According to PBE, Hf2Ti3C5 in R-3m (+0.5% biaxial strain in the (0001) plane) has a mean density of states in a window of roughly ±0.2 eV centred on E_F of 0.158 states/eV per atom, an energy difference ΔE with respect to the unstrained lattice of 0.895 meV atom⁻¹ and an average in-plane stress (tensile positive) of 2.565 GPa.
At the PBEsol level, NbMnSi in P-62m shows a mean density of states in a window of roughly ±0.2 eV centred on E_F of 0.685 states/eV per atom, a spin polarisation in the vicinity of the Fermi level of 40.41 % and a maximum local spin moment of 0.679 μ_B.
At the PBEsol level, FeCoPdMn in Pmmm shows a mean density of states in a window of roughly ±0.2 eV centred on E_F of 1.590 states/eV per atom, an average v_F of 2.531 10⁵ m/s, a spin polarisation in the vicinity of the Fermi level of 20.60 % and a maximum local spin moment of 2.170 μ_B.
At the WC level, WMoN in R3m (at 4.5 GPa) shows a mean density of states in a window of roughly ±0.2 eV centred on E_F of 0.542 states/eV per atom and an average v_F of 4.096 10⁵ m/s.